Computed values

With r2SCAN+D3(BJ), we obtain for BrH2La in R-3m, No. 166 a volume per atom of 18.5 A^3/atom. With DFT (r2SCAN), we obtain for 21H-CSi (-1% (0001) biaxial strain) a CBM effective mass of 0.49 mₑ. Experimentally, unstrained CSi (phase not stated) has an electron mass of 0.6 m_e. Calculations on CsPZn in P-6m2, No. 187 with BEEF-vdW yield a volume per atom of 29.7 A^3/atom. Calculations on F8LuSrY in C2/c, No. 15 with DFT (r2SCAN) yield a formation energy per atom of -4.41 eV/atom. With DFT-PBEsol, we obtain for CuHf2PdTi2 in Cmmm, No. 65 (-3.6% (001) biaxial strain) a DOS near E_F (about ±0.2 eV) of 0.649 states/eV per atom, an energy relative to the unstrained structure of 27.11 meV atom⁻¹ and a ⟨σ_∥⟩ (tension positive) of -7.301 GPa. With PBEsol+SOC, we obtain for L12 Fe3Pt in Pm-3m, No. 221 (magnetic configuration: parallel) a theoretical VBM–CBM gap of 0.00 eV. Calculations on Cr6InP in Pm-3 (on the lattice of Cr6AlP) with AM05 yield a theoretical VBM–CBM gap of 0.00 eV. Calculations on Nb2MoO8 in Cmm2 with evGW@r2SCAN yield a theoretical direct band gap of 3.454 eV.